DFT-r2SCAN predicts that an O atom (neighbours Zn at 1.90 Å (which has 3 O), Zn at 2.02 Å (4 O), Zn at 2.09 Å (4 O), In at 2.24 Å (5 O); 2.25 Å from the defect) at an O vacancy holding one H (charge +1; as H on metal; the missing O was bonded to 4 Zn; nearest metals Zn at 1.9 Å, Zn at 2.0 Å, Zn at 2.1 Å, Zn at 2.1 Å and Zn at 3.5 Å) in amorphous InZnO_x (In/Zn = 1/5) (remark: not checked against measurements; a learned potential made the glass; without the cell's charged background, about 0.2 eV higher per unit of positive charge; with the core hole its sign may differ) has an initial-state O 1s core-level binding energy shift relative to the O average in the defect-free film of 0.36 eV and an initial-state ΔBE(O 1s) vs. the same atom without the defect of 0.53 eV.
DFT-r2SCAN predicts that an O atom (bonded to 3 Ga; 2.62 Å from the defect) at an O vacancy holding one H (charge -1; as H on metal; the missing O was bonded to 2 Ga and 1 Zn; nearest metals Ga at 1.3 Å, Ga at 1.7 Å, Zn at 2.1 Å, Ga at 3.0 Å and Ga at 3.5 Å) in amorphous In-Ga-Zn oxide (In:Ga:Zn = 1:4:1) (remark: not checked against measurements; a learned potential made the glass; metals trap two of the electrons, and in HSE06 such forms are almost never as stable as charge +1; without the cell's charged background, about 0.2 eV higher per unit of positive charge; with the core hole its sign may differ) has an initial-state O 1s core-level binding energy shift relative to the O average in the defect-free film of 0.08 eV and an initial-state ΔBE(O 1s) vs. the same atom without the defect of 0.26 eV.
DFT-r2SCAN gives an O atom (bonded to 2 Ga and 1 Zn; 3.14 Å from the defect) at an O vacancy holding one H (charge +1; as H on metal; the missing O was bonded to 3 Ga; nearest metals Ga at 1.8 Å, Ga at 1.8 Å, Ga at 2.0 Å, Zn at 2.9 Å and Ga at 3.0 Å) in amorphous GaZnO_x (Ga/Zn = 5/1) (remark: not checked against measurements; a learned potential made the glass; without the cell's charged background, about 0.2 eV higher per unit of positive charge; with the core hole its sign may differ) an initial-state O 1s core-level binding energy shift relative to the O average in the defect-free film of 0.38 eV and an initial-state ΔBE(O 1s) vs. the same atom without the defect of 0.02 eV.
DFT-r2SCAN gives an O atom (bonded to 1 In, 2 Ga and 1 Zn; 3.56 Å from the defect) at interstitial H (charge +1; as a hydroxyl; nearest metals Ga at 2.3 Å, In at 2.6 Å, Ga at 2.8 Å, Ga at 2.8 Å and Ga at 2.9 Å) in amorphous InGaZnO_x (In/Ga/Zn molar ratio 1/2/1) (remark: not checked against measurements; a learned potential made the glass; without the cell's charged background, about 0.2 eV higher per unit of positive charge; with the core hole its sign may differ) an initial-state O 1s core-level binding energy shift relative to the O average in the defect-free film of 0.53 eV and an initial-state ΔBE(O 1s) vs. the same atom without the defect of 0.05 eV.
DFT-r2SCAN predicts that an O atom (bonded to 4 In; 2.34 Å from the defect) at interstitial H (charge -1; as a hydroxyl; nearest metals In at 2.6 Å, In at 2.7 Å, In at 2.8 Å, In at 2.8 Å and In at 2.9 Å) in In2O3 with an amorphous structure (remark: not checked against measurements; a learned potential made the glass; metals trap two of the electrons, and in HSE06 such forms are almost never as stable as charge +1; includes a lasting rearrangement of the glass; without the cell's charged background, about 0.2 eV higher per unit of positive charge; with the core hole its sign may differ) has an initial-state O 1s core-level binding energy shift relative to the O average in the defect-free film of -0.11 eV and an initial-state ΔBE(O 1s) vs. the same atom without the defect of -0.18 eV.
DFT-r2SCAN gives an O atom (bonded to 2 In and 1 Ga; 2.46 Å from the defect) at an O vacancy holding one H (charge -1; as H on metal; the missing O was bonded to 3 In and 1 Ga; nearest metals Ga at 2.0 Å, In at 2.3 Å, In at 2.3 Å, In at 2.4 Å and Ga at 2.8 Å) in amorphous InGaZnO_x (In/Ga/Zn molar ratio 2/3/1) (remark: not checked against measurements; a learned potential made the glass; it may ionize in a larger cell; metals trap two of the electrons, and in HSE06 such forms are almost never as stable as charge +1; includes a lasting rearrangement of the glass; without the cell's charged background, about 0.2 eV higher per unit of positive charge; with the core hole its sign may differ) an initial-state O 1s core-level binding energy shift relative to the O average in the defect-free film of -0.45 eV and an initial-state ΔBE(O 1s) vs. the same atom without the defect of -0.31 eV.
DFT-r2SCAN predicts that an O atom (bonded to 3 Ga; 2.51 Å from the defect) at an O vacancy (charge 0; the missing O was bonded to 3 Ga; nearest metals Ga at 1.4 Å, Ga at 1.7 Å, Ga at 2.8 Å, Ga at 3.1 Å and Ga at 3.3 Å) in amorphous InGaO_x (In/Ga = 1/5) (remark: not checked against measurements; a learned potential made the glass; includes a lasting rearrangement of the glass; with the core hole its sign may differ) has an initial-state O 1s core-level binding energy shift relative to the O average in the defect-free film of 0.28 eV and an initial-state ΔBE(O 1s) vs. the same atom without the defect of -0.11 eV.
DFT-r2SCAN predicts that an O atom (neighbours Ga at 1.77 Å (which has 4 O), Ga at 1.90 Å (5 O), Ga at 1.97 Å (6 O); 2.58 Å from the defect) at interstitial H (charge -1; as H on metal; nearest metals Ga at 1.6 Å, Ga at 2.0 Å, Ga at 3.1 Å, Ga at 3.6 Å and Ga at 3.6 Å) in Ga2O3 with an amorphous structure (remark: not checked against measurements; a learned potential made the glass; usually not the lowest form at this charge; without the cell's charged background, about 0.2 eV higher per unit of positive charge; with the core hole its sign may differ) has an initial-state O 1s core-level binding energy shift relative to the O average in the defect-free film of -0.62 eV and an initial-state ΔBE(O 1s) vs. the same atom without the defect of -1.08 eV.
DFT-r2SCAN predicts that an O atom (bonded to 3 Ga; 2.47 Å from the defect) at an O vacancy holding one H (charge +1; as H on metal; the missing O was bonded to 3 Ga; nearest metals Ga at 1.6 Å, Ga at 2.2 Å, Ga at 2.7 Å, Zn at 3.2 Å and Ga at 3.5 Å) in amorphous GaZnO_x (Ga/Zn = 2/1) (remark: not checked against measurements; a learned potential made the glass; without the cell's charged background, about 0.2 eV higher per unit of positive charge; with the core hole its sign may differ) has an initial-state O 1s core-level binding energy shift relative to the O average in the defect-free film of 0.41 eV and an initial-state ΔBE(O 1s) vs. the same atom without the defect of -0.33 eV.
DFT-r2SCAN predicts that an O atom (neighbours Ga at 1.86 Å (which has 4 O), Zn at 2.01 Å (4 O), Zn at 2.04 Å (4 O), In at 2.23 Å (4 O); 3.32 Å from the defect) at an O vacancy with one H 3.3 Å away (charge -1; as H on metal; the missing O was bonded to 2 In and 2 Zn; the metals nearest to the vacant site are In at 1.6 Å, Zn at 1.8 Å, Zn at 2.0 Å, Zn at 2.3 Å and Zn at 3.6 Å) in amorphous InGaZnO_x (In/Ga/Zn molar ratio 5/1/6) (remark: not checked against measurements; a learned potential made the glass; it may ionize in a larger cell; metals trap two of the electrons, and in HSE06 such forms are almost never as stable as charge +1; without the cell's charged background, about 0.2 eV higher per unit of positive charge; with the core hole its sign may differ) has an initial-state O 1s core-level binding energy shift relative to the O average in the defect-free film of 0.17 eV and an initial-state ΔBE(O 1s) vs. the same atom without the defect of 0.81 eV.
DFT-r2SCAN predicts that an O atom (bonded to 4 In; to 2 In and 1 Ga without the defect; 1.73 Å from the defect) at an O vacancy (charge +2; the missing O was bonded to 4 In; nearest metals In at 2.0 Å, In at 2.3 Å, In at 2.5 Å, In at 2.6 Å and In at 3.1 Å) in amorphous InGaZnO_x (In/Ga/Zn molar ratio 4/1/1) (remark: not checked against measurements; a learned potential made the glass; includes a lasting rearrangement of the glass; without the cell's charged background, about 0.2 eV higher per unit of positive charge; with the core hole its sign may differ) has an initial-state O 1s core-level binding energy shift relative to the O average in the defect-free film of 0.40 eV and an initial-state ΔBE(O 1s) vs. the same atom without the defect of 0.42 eV.
DFT-r2SCAN gives an O atom (bonded to 1 In and 2 Ga; 3.83 Å from the defect) at interstitial H (charge +1; as a hydroxyl; nearest metals Ga at 2.4 Å, Ga at 2.5 Å, In at 3.0 Å, Ga at 3.2 Å and Ga at 3.3 Å) in amorphous InGaO_x (In/Ga = 1/2) (remark: not checked against measurements; a learned potential made the glass; includes a lasting rearrangement of the glass; without the cell's charged background, about 0.2 eV higher per unit of positive charge; with the core hole its sign may differ) an initial-state O 1s core-level binding energy shift relative to the O average in the defect-free film of 0.38 eV and an initial-state ΔBE(O 1s) vs. the same atom without the defect of 0.26 eV.
DFT-r2SCAN predicts that an O atom (bonded to 4 Zn; 3.51 Å from the defect) at an O vacancy (charge +2; the missing O was bonded to 2 Ga and 1 Zn; nearest metals Zn at 2.8 Å, Ga at 2.9 Å, Ga at 3.0 Å, Zn at 3.0 Å and Ga at 3.3 Å) in amorphous GaZnO_x (Ga/Zn = 1/2) (remark: not checked against measurements; a learned potential made the glass; includes a lasting rearrangement of the glass; without the cell's charged background, about 0.2 eV higher per unit of positive charge; with the core hole its sign may differ) has an initial-state O 1s core-level binding energy shift relative to the O average in the defect-free film of 0.32 eV and an initial-state ΔBE(O 1s) vs. the same atom without the defect of 0.31 eV.
DFT-r2SCAN gives an O atom (bonded to 2 In and 1 Ga; 2.45 Å from the defect) at an O vacancy holding two H (charge +2; as one H on metal and a hydroxyl; the missing O was bonded to 4 In; nearest metals In at 2.1 Å, In at 2.2 Å, In at 2.5 Å, In at 2.6 Å and Ga at 3.6 Å) in amorphous InGaO_x (In/Ga = 2/1) (remark: not checked against measurements; a learned potential made the glass; without the cell's charged background, about 0.2 eV higher per unit of positive charge; with the core hole its sign may differ) an initial-state O 1s core-level binding energy shift relative to the O average in the defect-free film of 0.05 eV and an initial-state ΔBE(O 1s) vs. the same atom without the defect of 0.15 eV.
DFT-r2SCAN predicts that an O atom (bonded to 2 In, 1 Ga and 1 Zn; 3.82 Å from the defect) at an O vacancy (charge +2; the missing O was bonded to 1 In, 1 Ga and 1 Zn; nearest metals Zn at 1.8 Å, In at 2.3 Å, Ga at 2.5 Å, Ga at 3.5 Å and In at 4.0 Å) in underdense amorphous InGaZnO4 of density 5.24 g/cm³ (remark: not checked against measurements; a learned potential made the glass; includes a lasting rearrangement of the glass; without the cell's charged background, about 0.2 eV higher per unit of positive charge; with the core hole its sign may differ) has an initial-state O 1s core-level binding energy shift relative to the O average in the defect-free film of 0.12 eV and an initial-state ΔBE(O 1s) vs. the same atom without the defect of -0.15 eV.
DFT-r2SCAN predicts that an O atom (bonded to 4 Zn; 3.94 Å from the defect) at interstitial H (charge -1; as a hydroxyl; nearest metals Zn at 2.3 Å, Zn at 2.7 Å, Zn at 2.7 Å, Ga at 2.8 Å and In at 2.8 Å) in amorphous InGaZnO_x (In/Ga/Zn molar ratio 1/1/4) (remark: not checked against measurements; a learned potential made the glass; metals trap two of the electrons, and in HSE06 such forms are almost never as stable as charge +1; includes a lasting rearrangement of the glass; without the cell's charged background, about 0.2 eV higher per unit of positive charge; with the core hole its sign may differ) has an initial-state O 1s core-level binding energy shift relative to the O average in the defect-free film of 0.30 eV and an initial-state ΔBE(O 1s) vs. the same atom without the defect of 0.10 eV.